Computed values

## Al7Ag2Y3 [R-3m, #166], neutral v_Al defect, Wyckoff site 18h, x = 0.16, y = 0.84, z = 0.25, aluminum-rich growth
r2SCAN results
remark: ends as Ag on Al's site beside a vacancy of Ag
E_f: 1.4 eV

## Ni2CaAs2 [I4/mmm, #139], neutral v_Ni defect, Ni-rich chemical potentials
r2SCAN results
E_f: 0.3 eV

## tetragonal SrSnO3 [I4/mcm], neutral Sr vacancy, Sr-rich
r2SCAN results
remark: Another defect let the crystal relax to a form that is 4 meV per atom lower, so the crystal is unstable at 0 K
E_f: 10.0 eV

## LuCo2Ge2 [I4/mmm], neutral Lu vacancy, Lu-rich
r2SCAN results
E_f: 3.8 eV

## Ti3HfBa4O12 [I4mm, #107], neutral v_O defect, Wyckoff position 4b (0, 0.5, 0.02), in the O-rich limit
r2SCAN results
remark: Another defect let the crystal relax to a form that is 4 meV per atom lower, so the crystal is unstable at 0 K, and these numbers are for the undistorted form
E_f: 5.2 eV

## ScNiGa2 [Cmcm], neutral Ga vacancy, Ga-rich
r2SCAN results
E_f: 2.5 eV

## BaV6O11 [Cmcm], neutral Ba vacancy, Ba-rich
r2SCAN+U results
E_f: 5.7 eV

## antiperovskite Ni3MgC, neutral v_C defect, C-rich chemical potentials
r2SCAN results
E_f: -0.3 eV